With HSE03, we obtain for a vanadium-for-molybdenum substitution (next to 8 Mo and 4 Ni) in Mo6PtNi [P4/mmm] (1 in 24) a density of electronic states g(E) within roughly 0.4 eV on either side of the Fermi level of 0.767 states/eV per atom.
With vdW-DF3-opt1, we obtain for a (1 0 0)-oriented surface of SrPSe3 [P21/c] (11.5 Å film) an E_vac − E_CBM of 3.48 eV.
With r2SCAN+SOC, we obtain for RbLiTeCl6 [P312] (remark: doubtful: it includes the strain energy of another functional's geometry) a formation energy of -1.38 eV atom⁻¹.
Calculations on the (0001) surface of Ir [P63/mmc] (11.1 Å film) with WC yield a calculated E_gap of 0.00 eV. Experiment gives bulk Ir (fcc, Fm-3m) a band gap of 0 eV (a metal, no gap).
With DFT-r2SCAN, we obtain for a (1 0 0)-oriented surface of Pd7SnGe2 [I4/mmm] (4.0 Å film) an average nearest-neighbor distance of 2.534 angstrom, a height difference between the highest and lowest nuclei in the film of 2.248 angstrom and a smallest interatomic separation of 2.460 angstrom.
With PET-MAD-S 1.6 (machine-learned potential), we obtain for Ba4SbBr5 [C2/m] a G_VRH of 7.94 GPa, a modulus of elasticity (Hill average) of 21.17 GPa, a Poisson's ratio (Voigt–Reuss–Hill average) of 0.333, a longitudinal sound velocity v_l (polycrystalline) of 2.684 km s⁻¹, a polycrystalline shear wave velocity of 1.345 km s⁻¹ and a Debye characteristic temperature from elastic data of 130.8 K.
With MS0, we obtain for an atomically thin sheet of VPdTe4 [Cm] (2 layers) a net magnetic moment μ of 0.19 μB/atom.
Calculations on Zn_Ni in MoRu2Ni [P4/mmm] (1 in 8) with DFT-r2SCAN yield a density of electronic states g(E) within roughly 0.4 eV on either side of the Fermi level of 0.814 states/eV per atom.